Computed values

[PET-OMat-S (machine-learned potential)] (11-20) InGaNAs surface (R3m, no. 160), 5.6 Å thick: γ_surf = 0.39 J/m²
[DFT (PBEsol)] (001) β-LiSn surface, 4.3 Å thick: γ_surf = 0.56 J/m²
[EAM (force field)] Co2Ni3Cu2 (I4mm), (100) surface, 6.1 Å film: γ_surf = 2.02 J/m²
[hybrid DFT (HSE06)] (110) ordered MgIn0.75Ga0.25 surface (P4/mmm, no. 123), 11.3 Å thick (remark: doubtful: it includes the strain energy of another functional's geometry): γ_surf = 0.65 J/m²
[PET-OMAD-S (machine-learned potential)] (11-20) BaZnGe surface (P6_3/mmc, no. 194), 6.6 Å thick: γ_surf = 0.77 J/m²
[hybrid DFT (HSE06)] (001) LaCuO3 surface (P2_1/c, no. 14), 12.5 Å thick: γ_surf = 0.83 J/m²
[hybrid DFT (HSE06)] (11-20) ordered HfSb0.5As0.25P0.25 surface (P-3m1, no. 164), 9.5 Å thick (remark: doubtful: it includes the strain energy of another functional's geometry): γ_surf = 1.58 J/m²
[r2SCAN+SOC] (110) Ta5W3 surface (P4/mmm, no. 123), 6.8 Å thick: γ_surf = 2.98 J/m²
[SevenNet-0 (machine-learned potential)] (110) Ge2SnTe4 surface (C2/m, no. 12), 3.9 Å thick: γ_surf = 0.12 J/m²
[hybrid DFT (HSE06)] MgSbSe2Br (C2/m), (110) surface, 11.3 Å film: γ_surf = 0.23 J/m²
[vdW-DF2] Sc3Zr (P4/mmm), (110) surface, 4.5 Å film (remark: doubtful: it includes the strain energy of another functional's geometry): γ_surf = 1.03 J/m²
[DFT (r2SCAN)] (010) Ti2N2S surface (Cmc2_1, no. 36), 11.8 Å thick: γ_surf = 1.26 J/m²
[DFT (PBEsol)] RbIO2F2 (Pca21), (100) surface, 12.7 Å film: γ_surf = 0.21 J/m²
[DFT (r2SCAN)] (010) RbInP surface (C2/m, no. 12), 8.3 Å thick: γ_surf = 0.50 J/m²
[r2SCAN+SOC] (110) V3W5 surface (P4/mmm, no. 123), 4.4 Å thick (remark: doubtful: it includes the strain energy of another functional's geometry): γ_surf = 3.33 J/m²
[hybrid DFT (HSE06)] (001) PtGeSb surface (P2_1/c, no. 14), 8.8 Å thick (remark: doubtful: it includes the strain energy of another functional's geometry): γ_surf = 0.99 J/m²
[hybrid DFT (HSE06)] Li4OBr2 (I4/mmm), (100) surface, 3.9 Å film: γ_surf = 0.32 J/m²
[mBEEF] HfTiMoNi (F-43m), (110) surface, 8.8 Å film (remark: doubtful: it includes the strain energy of another functional's geometry): γ_surf = 2.21 J/m²
[SevenNet-l3i5 (machine-learned potential)] (11-20) PdAuSnSb surface (P3m1, no. 156), 8.4 Å thick: γ_surf = 0.45 J/m²
[HSEsol] (110) WPt2Ni2 surface (C2/m, no. 12), 9.5 Å thick (remark: doubtful: it includes the strain energy of another functional's geometry): γ_surf = 2.96 J/m²
[DFT (r2SCAN)] (11-20) ScNbN2 surface (P6_3/mmc, no. 194), 7.6 Å thick: γ_surf = 3.11 J/m²
[SevenNet-l3i5 (machine-learned potential)] (001) lead sesquioxide surface (Pnma, no. 62), 11.7 Å thick (remark: doubtful: the cells may differ in a second way, such as a distortion that only some of them made, so their differences needn't come from the stated change): γ_surf = 0.56 J/m²
[HISS] (100) Sc2Al3Ge2 surface (C2/m, no. 12), 4.8 Å thick (remark: doubtful: it includes the strain energy of another functional's geometry): γ_surf = 1.28 J/m²
[DFT (r2SCAN)] (110) MgZrRhIn surface (F-43m, no. 216), 4.6 Å thick: γ_surf = 1.37 J/m²